When monoclinic CeFe2Cl8 (C2/m, #12) is calculated with r²SCAN+U+rVV10, the electron m* (∥ c) is 26 m_0.